Simulation summary

Crystal, Symmetry, Method, Enthalpy of formation [eV atom⁻¹]
PbIn2Se2Te2, I-4m2, r2SCAN, -0.4